When fluorine on the oxygen site next to carbon on the aluminum site (F<sub>O</sub>–C<sub>Al</sub>) in α-Al<sub>2</sub>O<sub>3</sub> in R-3c (charge +3, spin 1/2, about C1 symmetry, nucleus: Al with 5 O at 1.81 to 2.00 Å, 2.0 Å from the atom with the most spin) is calculated with DD-PBE0 on HSE06 geometries, the quadrupole coupling eQVzz/h of ²⁷Al is 8.35 MHz and the net spin on the atom (in its Voronoi cell) is -0.006 electrons. We ran PBEsol on HSE06 geometries on C on N's site next to Zr on Al's site in wurtzite AlN in P63mc (charge -1, spin 1/2, about Cs symmetry, nucleus: Al with 4 N at 1.84 to 1.90 Å, 3.22 Å from the atom with the most spin, mean of 2 alike) and found that its quadrupole coupling eQVzz/h of ²⁷Al is -2.48 MHz and its net spin on the atom (in its Voronoi cell) is 0.013 electrons. When Al on In's site next to N on O's site in bixbyite In2O3 in Ia-3 (charge 0, spin 1/2, on the In site with 6 O at a mean 2.18 Å, about C1 symmetry, nucleus: Al with 5 O at 1.96 to 2.02 Å and 1 N at 2.01 Å, part of the defect, 2.01 Å from the atom with the most spin) is calculated with PBEsol on HSE06 geometries, the quadrupole coupling eQVzz/h of ²⁷Al is -5.82 MHz and the net spin on the atom (in its Voronoi cell) is -0.005 electrons. When the hydrogen interstitial next to aluminum on the magnesium site (H<sub>i</sub>–Al<sub>Mg</sub>) in B1 MgO (charge +1, spin 1/2, about Cs symmetry, nucleus: Al with 6 O at 1.89 to 1.99 Å, part of the defect, 3.5 Å from the atom with the most spin) is calculated with PBEsol on HSE06 geometries (remark: this charge is never the stable one), the quadrupole coupling eQVzz/h of ²⁷Al is -3.91 MHz and the net spin on the atom (in its Voronoi cell) is 0.005 electrons. When the hydrogen interstitial next to aluminum on the zirconium site (H<sub>i</sub>–Al<sub>Zr</sub>) in HfZrO<sub>4</sub> in Pc (polar orthorhombic phase, Hf and Zr in alternate (001) planes, charge -1, spin 1/2, about C1 symmetry, nucleus: Al with 6 O at 1.88 to 2.04 Å, part of the defect, 3.91 Å from the atom with the most spin) is calculated with r2SCAN on HSE06 geometries (remark: this charge is never the stable one), the quadrupole coupling eQVzz/h of ²⁷Al is 3.04 MHz and the net spin on the atom (in its Voronoi cell) is 0.000 electrons.